[r2SCAN+rVV10] 4-layer stack of H-MoTe2 in AbA BcB AbA BcB stacking, anions in capital letters, lowest plane first, gate-doped equally from both sides, carrier distribution at 300 K, atoms not allowed to move (remark: not checked against measurements): fraction of holes in layer 1 from the bottom at p = 3×10¹³ cm⁻² = 0.27, fraction of holes in layer 2 from the bottom at p = 3×10¹³ cm⁻² = 0.23, fraction of holes in layer 3 from the bottom at p = 3×10¹³ cm⁻² = 0.13, fraction of holes in layer 4 from the bottom at p = 3×10¹³ cm⁻² = 0.36, fraction of holes in layer 1 from the bottom at p = 1×10¹³ cm⁻² = 0.16, fraction of holes in layer 2 from the bottom at p = 1×10¹³ cm⁻² = 0.35